Computed values

* amorphous InGaZnO₄ quenched at 3 K/ps, O atom (bonded to 1 Ga and 2 Zn; to 1 In, 1 Ga and 2 Zn without the defect; 3.84 Å from the defect) at interstitial H (charge -1; as a hydroxyl; nearest metals Ga at 2.3 Å, Ga at 2.5 Å, In at 2.7 Å, In at 2.9 Å and Ga at 2.9 Å): r2SCAN (remark: such values missed their lab check; a learned potential made the glass; it may ionize in a larger cell; metals trap two of the electrons, and in HSE06 such forms are almost never as stable as charge +1; includes a lasting rearrangement of the glass) ¹⁷O quadrupole coupling constant (C_Q) 5.18 MHz, quadrupole asymmetry parameter η 0.85
* polar orthorhombic (Pca21) Hf0.5Zr0.5O2 with Ga on 12.5% of the cation sites and Ta on 12.5% of the cation sites, stress-free, one quasi-random Hf12Zr12Ga4Ta4O64 cell, uniform polarization reversal with the polar and spacer layers swapping roles: HSE06 on r²SCAN+rVV10 geometries (remark: another path to the same state is lower) calculated band gap (at the transition state) 5.5 eV
* Hf1 O4 Si1 (I4₁/amd, #141), Si-on-Hf antisite defect, charge -1, spin 1/2, about C1 symmetry, nucleus: Si with 3 O at 1.74 to 1.78 Å, part of the defect and with the most spin: PBEsol on HSE06 geometries (remark: the isotropic part lacks core polarization) ²⁹Si isotropic hf coupling (A_xx + A_yy + A_zz)/3 -2482 MHz, b(²⁹Si) (A∥ = a + 2b) -43.1 MHz
* pair of neutral P and Ru atoms in vacuum, b = 0 trajectory on the lowest electronic state found, as a function of relative translational energy: scalar-relativistic r²SCAN (remark: not checked against measurements) minimum interatomic separation R_min in a collision at 1000 eV 0.534 Å, minimum interatomic separation R_min in a collision at 3000 eV 0.3641 Å
* antipolar Pbca phase of Hf₀.₅Zr₀.₅O₂ with Mg substituted on 3.12% of the cation sites and 1.56% of the O sites vacant for charge compensation, polar-phase (111) in-plane lattice, ε_∥ = 0%, this phase in its lowest-energy epitaxial orientation, single quasirandom Zr₁₆Hf₁₅MgO₆₃ supercell: r²SCAN+rVV10 effective coordination number of O 3.4, average bond length of O 2.139 Å
* gaseous BCl2(O2CH), name: dichloro(formato)borane: ωB97X-D3(BJ) Hirshfeld charge on B 0.23 e, Hirshfeld net atomic charge on each chlorine -0.06 e, Hirshfeld charge on the formato ligand -0.12 e
* O-deficient, Fe-doped monoclinic HfO₂ (P21/c), 12.5% of cation sites holding Fe and 3.12% of O sites empty for charge neutrality, fully relaxed, single Hf₂₈Fe₄O₆₂ SQS: HSE06 tr(ε^S)/3 (static, relative) 17.2, minimum principal value of the static relative permittivity tensor at fixed strain 15.1, intermediate principal static κ at fixed strain 17.5, maximum principal value of the clamped static dielectric tensor (constant strain) 19.0
* gaseous SiCl2(SH)⁺, singlet, cation of: dichloro(sulfanyl)silicon: ωB97X-D3(BJ) Hirshfeld charge on Si 0.55 e, Hirshfeld net atomic charge on each chlorine 0.10 e, Hirshfeld charge on the SH ligand 0.24 e
* non-crystalline In–Ga–Zn oxide with [In]:[Ga]:[Zn] = 4:2:3, O atom (bonded to 2 Ga and 1 Zn; 3.10 Å from the defect) at interstitial H (charge -1; as H on metal; nearest metals Zn at 1.7 Å, In at 2.0 Å, Zn at 2.4 Å, Ga at 3.2 Å and In at 3.2 Å): r2SCAN (remark: such values missed their lab check; a learned potential made the glass; usually not the lowest form at this charge; the sign means little, as η is near 1) ¹⁷O quadrupole coupling constant (C_Q) 4.82 MHz, quadrupole asymmetry parameter η 0.97
* amorphous In-Ga-Zn oxide (In:Ga:Zn = 2:1:2), O atom (neighbours Ga at 1.87 Å (which has 4 O), Ga at 1.89 Å (4 O), Zn at 1.94 Å (4 O); 2.47 Å from the defect) at an O vacancy (charge +1; the missing O was bonded to 1 In, 1 Ga and 1 Zn; nearest metals Ga at 1.7 Å, Zn at 1.9 Å, In at 2.1 Å, Zn at 3.3 Å and In at 3.4 Å): HSE06 on r²SCAN geometries (remark: a learned potential made the glass; this form is never the stable one in HSE06) s-projected atomic spin population (PAW sphere) 0.008 electrons, p contribution to the atom's net spin in its projector augmented-wave (PAW) sphere 0.042 electrons
* clean (0001) surface of ruthenium, reaction AlMe2(OiPr) → AlMe(OiPr)* + Me* (AlMe2(OiPr) = isopropoxodimethylaluminium) at a full inhibitor layer of (dimethylamino)trimethylsilane (bound by SiMe3(NMe2) → SiC5H14N* + ½ H2; 1.9 per nm²), at a gas pressure of 10 Pa, in a 1.57 nm² simulation cell: transition-state theory on optB88-vdW//r²SCAN+rVV10 (remark: not checked against measurements; from a constrained structure, not a true saddle; the inhibitors move aside, over an unknown barrier; the top may be a constrained point on the way into the layer; with estimated vibrations) Arrhenius E_a of the reaction from the adsorbed state at 250 °C 1.11 eV, decadic logarithm of the rate coefficient in s⁻¹ for reaction out of the adsorbed state at 250 °C 2.3, log10 of the reverse rate constant in s⁻¹ at 250 °C 0.9, log₁₀ of the forward reaction rate per surface site (s⁻¹) at 250 °C, back reaction ignored -2.1
* monoclinic HfO₂, defect pair of C substituting for O and a H interstitial, O site, CN = 4 (Hf), d_avg = 2.20 Å, M = 1 μB (q = 0), 0 μB (q = -1), metastable at q = 0: HISS (remark: one charge is never the lowest (negative U); this method missed its lab check) (0/−1) thermodynamic transition level above the valence band edge 3.25 eV, (0/−1) thermodynamic transition level below the conduction band edge 3.33 eV
* gas-phase dissociative electron attachment e⁻ + Ru(EtCp)Et(CO) → Ru(EtCp)(CO)⁻ + C2H5: B2GP-PLYP-D3(BJ)//ωB97X-D3(BJ) (remark: not checked against measurements) 0 K thermochemical limit for the reaction 1.81 eV
* gaseous BMe3(NMe3)⁺, doublet, cation of: trimethyl(trimethylamine)boron: ωB97X-D3(BJ) zero-point energy 6.529 eV
* wurtzite Al0.83Sc0.17N with La on 2.08% of the cation sites, stress-free, one quasi-random Al39Sc8LaN48 cell: LDA (remark: the same calculation in r2SCAN+rVV10 missed its lab check) electromechanical coupling coefficient k_t² 14.4 %
* pair of neutral Na and Xe atoms in vacuum, lowest-lying state found, measured from the free-atom dissociation limit: scalar-relativistic LDA (remark: not checked against measurements) V(r = 0.6 Å) 668.6 eV, V(r = 0.7 Å) 417.2 eV, V(r = 0.8 Å) 259.4 eV, V(r = 0.9 Å) 162.9 eV, V(r = 1 Å) 105.4 eV, V(r = 1.1 Å) 70.92 eV
* dissociative attachment process e + Mo(O)H → H⁻ + MoO in the gas phase: B2GP-PLYP-D3(BJ)//ωB97X-D3(BJ) (remark: not checked against measurements) 0 K thermochemical limit for the reaction 2.42 eV
* single Ir adatom at a B-type step on Ir(111) with 50% Sn in the edge row, at every other site: r²SCAN+rVV10 (remark: the adatom is metastable, as it's lower once it enters or rearranges the surface; the added element's arrangement is assumed) distance to the closest Ir atom at the foot of the step 2.50 Å, AIM atomic charge at the step's foot -0.19 e, absolute value of the Hirshfeld magnetic moment at the step's foot 0.11 μB
* BPSG with an atomic ratio B:P:Si = 3:2:14 (modeled as Si₂₈B₆P₄O₇₅), reaction B-O + NH3 → B-NH2 + H-O of one molecule with one B-O bond, single representative site, bond length 1.35 Å, bond angle 149° at the leaving O, nearest neighbors 3 O for the attacked B and 1 B and 1 Si for the leaving O: r²SCAN+rVV10 (remark: the glass is a bond-switching model; other bonds change too) zero-point shift in the energy of the molecular precursor state at the bond (free gas and empty glass as reference) 0.18 eV
* dissociation of adsorbed CH₃CH₂I into adsorbed CH₃CHI and H on Cu(111): r²SCAN+rVV10//rev-vdW-DF2 (remark: the same calculation in rev-vdW-DF2 missed its lab check) E_a from the adsorbed reactant 1.41 eV, apparent activation barrier, referenced to the gas-phase reactant 0.53 eV
* an α-In2Se3-type monolayer of Ga2Se3, at +1% biaxial strain, relaxed from a polar start, fourfold metal below and sixfold above: PBEsol (remark: not checked against measurements) calculated band gap 0.9 eV
* Si(111), with one H on each top Si atom, O atom (in Cl2HMoO2; bonded to Mo) of reacted MoO2Cl2 (split into Cl2MoO (on H and Si) and O (on Si)), coverage 0.87 per nm²: HSE06 ΔSCF on r²SCAN+rVV10 geometries (remark: its lab check passed, but had no case like this; other products may be lower; less sure, as electrons probably drifted into a level that the hole pulls down) O 1s binding energy (referenced to the vacuum level of the adsorbate-free surface, calibrated to one measured line) 535.58 eV
* free-standing porous graphene (ten atoms of two edge-sharing hexagons removed, all 8 rim atoms singly H-terminated) with one H₂O molecule on it: r²SCAN+rVV10 (remark: r2SCAN+rVV10 missed its lab check on the few such cases measured) energy of physisorption (negative if energetically favourable) -0.370 eV, through-plane migration barrier (physisorbed state → TS) 0.277 eV
* reaction W(CO)₅(N₂)(g) → W(CO)₄(N₂)(g) + CO(g): PBE0-D3(BJ)//ωB97X-D3(BJ) (remark: not checked against measurements) bond strength (BDE, 0 K) 2.00 eV
* the reaction 2/3 Al(CH3)3(g) + MoO2Cl2(g) → Mo(s) + 2/3 AlCl3(g) + 2 CO(g) + 3 H2(g): CCSD(T) with measured sublimation enthalpies ΔH_r at 298 K 0.33 eV
* Na-doped wurtzite ZnO with 4.17% cation substitution and compensating O vacancies on 2.08% of O sites, σ = 0, monodomain, single SQS configuration, Zn₄₆Na₂O₄₇: PBEsol (remark: the same calculation in r2SCAN+rVV10 missed its lab check) piezoelectric coefficient d33 13.3 pm/V, piezoelectric coefficient d31 -6.5 pm/V, piezoelectric coefficient d15 -14.3 pm/V, effective thin-film piezoelectric constant d33,f, clamped in plane, along c 6.47 pm/V
* gas-phase DEA reaction HfOCl₂ + e⁻ → HfCl₂⁻ + O: CCSD(T)//ωB97X-D3(BJ) (remark: not checked against measurements) 0 K thermochemical limit for the reaction 5.90 eV
* non-crystalline In–Ga–Zn oxide with [In]:[Ga]:[Zn] = 1:3:6, Zn atom (bonded to 3 O at 1.86 to 1.90 Å), defect-free quenched configuration #4: HSE06 on r²SCAN geometries (remark: such values missed their lab check; a learned potential made the glass) nuclear quadrupole coupling constant C_Q of ⁶⁷Zn 58.0 MHz
* bare (101) surface of anatase TiO₂, reaction Hf(NMe2)4 → Hf(NMe2)3* + NMe2* (dissociative adsorption), surface cell area 1.16 nm²: transition-state theory on rev-vdW-DF2//r²SCAN+rVV10 (remark: r2SCAN+rVV10 missed its lab check on barriers; a higher saddle may lie on the way; a lower path may exist; crowded by its periodic images) log₁₀ of the first-order rate constant for reaction from the adsorbed state, in s⁻¹, at 100 °C 4.2, log₁₀ of the first-order rate constant for reaction from the adsorbed state, in s⁻¹, at 200 °C 6.0, log₁₀ of the first-order rate constant for reaction from the adsorbed state, in s⁻¹, at 300 °C 7.2, log₁₀ of the first-order rate constant for reaction from the adsorbed state, in s⁻¹, at 400 °C 8.0
* aqueous conversion of [In(C5HF6O2)(H2O)4]²⁺ (octahedral, singlet, ligand bound by 2 carbonyl O) to [In(C5HF6O2)(H2O)5]²⁺ (pentagonal bipyramidal, singlet, ligand bound by 2 carbonyl O), balanced by liquid water; ligand, in any protonation state: hexafluoroacetylacetonate: ωB97M-V/SMD//B3LYP-D4 with 12 explicit outer waters and a learned potential's vibrations (remark: not checked against measurements; unsure by about 10 kJ/mol) standard Gibbs free energy change at 25 °C 31.0 kJ/mol
* fluorine interstitial in the subsurface region of C54-TiSi₂(111) (Si-terminated), axes a < b < c, the most weakly bound atom of an adsorbed layer of 10.3 F atoms/nm² (7 per cell), with the others left on the surface, most stable site up to 2.15 Å deep: BEEF-vdW on rescaled rev-vdW-DF2 geometries (remark: the same calculation in rev-vdW-DF2 missed its lab check on pure metals; the clean surface is partly reconstructed; the layer reconstructs the surface, and other reconstructions may be lower) energy difference ΔE with respect to F at the surface adsorption site 4.08 eV
* amorphous In-Ga oxide (In:Ga = 2:1), O atom (bonded to 3 In and 1 Ga at 1.95 to 2.18 Å), defect-free, quenched sample 2: r²SCAN with semicore states (remark: such values missed their lab check; a learned potential made the glass) ¹⁷O quadrupole coupling constant (C_Q) -1.76 MHz